GaCuFe (P6_3/mmc) was studied in r2SCAN, where its cell volume per atom equals 12.7 Å^3/atom.